Computed values

W monomer on Cu(100) with a quarter of the first-layer atoms replaced by Zn | RPBE (remark: the same calculation in r2SCAN+rVV10 missed its lab check on metal adatoms; the adatom is metastable, as it's lower once it enters or rearranges the surface; functionals disagree on its spin; the added element's arrangement is assumed) | adsorption energy from the free atom (negative if bound): -2.895 eV
a single Ir adatom on Ag(110) | r²SCAN+rVV10 (remark: this method missed its lab check on metal adatoms; the adatom is metastable, as it's lower once it enters or rearranges the surface; functionals disagree on its spin) | adsorption energy from the free atom (negative if bound): -4.433 eV